formula; system; method; remark; result
gallium vacancy near the interface of HfO2 with the (110) surface of GaAs; 3.3 Å from interface 2 on the GaAs side, lower GaAs (110) abutting HfO2, 4×As coordination; DFT-HSE06; "one site in one model; one charge is only metastable; the defect moves or rebonds away from this site; includes a wider rearrangement of the stack; not converged with the cell's size; this method missed its lab check"; "thermodynamic charge transition level ε(+2/+1) referenced to the GaAs valence band maximum -0.19 eV; E_CBM(GaAs) − ε(+2/+1) 1.44 eV; thermodynamic charge-state transition energy (+2/+1) measured from the valence band top of amorphous HfO2 2.95 eV; depth of the (+2/+1) defect level below the conduction band edge of amorphous HfO2 2.61 eV"
As vacancy near the heterointerface of Al0.25Ga0.75As grown pseudomorphically on GaAs(001); 5.0 angstroms inside the Al0.25Ga0.75As from interface 1, at a site with 1 Al and 3 Ga bonds; TASK; "one site in one model; a metastable level in HSE06; includes a wider rearrangement of the stack; the same calculation in HSE06 missed its lab check"; "thermodynamic charge transition level ε(+1/0) referenced to the GaAs valence band maximum 0.63 eV; thermodynamic charge transition level ε(0/-1) referenced to the GaAs valence band maximum 0.61 eV"
an As vacancy near the interface of Al2O3 on Ga-terminated GaAs(001); 1.7 Å into the GaAs from interface 1, the upper cation-terminated (001) face of GaAs against Al2O3; HISS; "one site in one model; one charge is only metastable; the defect moves or rebonds away from this site; includes a wider rearrangement of the stack; the same calculation in HSE06 missed its lab check"; "thermodynamic charge transition level ε(+3/+2) referenced to the GaAs valence band maximum -0.42 eV; thermodynamic charge transition level ε(-1/-2) referenced to the GaAs valence band maximum 1.76 eV"